DFT results

With PBEsol, we obtain for non-polar orthorhombic (Pbcn) Hf0.5Zr0.5O2 with S on 1.56% of the anion sites (stress-free, one quasi-random Hf16Zr16O63S cell) (remark: not checked against measurements) a total energy relative to the ferroelectric orthorhombic phase (Pca21) of 67.8 meV per formula unit. With r2SCAN, we obtain for (Sr, Mo)-codoped t-HfO2 (P42/nmc) with dopants on 6.25% and 6.25% of cation sites, respectively (stress-free, one quasi-random Hf28Sr2Mo2O64 cell) (remark: the same calculation in r2SCAN+rVV10 missed its lab check; the tetragonal cell is distorted, and is tetragonal only on average) a total energy relative to the ferroelectric orthorhombic phase (Pca21) of -7.9 meV per formula unit. Calculations on antipolar Pbca Hf0.5Zr0.5O2 co-doped with 3.12% La and 3.12% Gd on the cation sublattice and charge-compensated by 1.56% vacancies on the O sublattice (stress-free, one quasi-random Hf15Zr15LaGdO63 cell) with HSE06 on r²SCAN+rVV10 geometries (remark: not checked against measurements) yield a total energy relative to the ferroelectric orthorhombic phase (Pca21) of -9.2 meV per formula unit. Calculations on tetragonal (P42/nmc) ZrO2 with La on 3.12% of the cation sites and V on 3.12% of the cation sites (stress-free, one quasi-random Zr30LaVO64 cell) with HSE06 on r²SCAN+rVV10 geometries (remark: the same calculation in r2SCAN+rVV10 missed its lab check) yield a total energy relative to the ferroelectric orthorhombic phase (Pca21) of -4.7 meV per formula unit. With r²SCAN+rVV10, we obtain for antipolar orthorhombic (Pbca) ZrO2 co-doped with 12.5 cat.% Sc and 6.25 cat.% Mo (stress-free, one quasi-random Zr26Sc4Mo2O64 cell) (remark: not checked against measurements) a total energy relative to the ferroelectric orthorhombic phase (Pca21) of -3.9 meV per formula unit. Calculations on monoclinic (P21/c) HfO2 with Ho on 18.8% of the cation sites and compensating vacancies on 4.69% of the O sites (stress-free, one quasi-random Hf26Ho6O61 cell) with PBEsol (remark: not checked against measurements; the polar phase is strongly distorted) yield a total energy relative to the ferroelectric orthorhombic phase (Pca21) of -16.9 meV per formula unit. With LDA, we obtain for Sr/W co-substituted ZrO2 (monoclinic, P21/c) with cation fractions of 6.25% and 6.25%, respectively (stress-free, one quasi-random Zr28Sr2W2O64 cell) (remark: not checked against measurements) a total energy relative to the ferroelectric orthorhombic phase (Pca21) of -21.5 meV per formula unit. With r²SCAN+rVV10, we obtain for antipolar orthorhombic (Pbca) Hf0.75Zr0.25O2 with Ca on 3.12% of the cation sites and compensating vacancies on 1.56% of the O sites (stress-free, one quasi-random Hf23Zr8CaO63 cell) (remark: not checked against measurements) a total energy relative to the ferroelectric orthorhombic phase (Pca21) of -18.5 meV per formula unit.